Calculated properties

Compound	Space group	Method	Density of states within about 0.2 eV of the Fermi level [states/eV per atom]
Y2Pt6P	R-3m	r2SCAN+SOC	0.323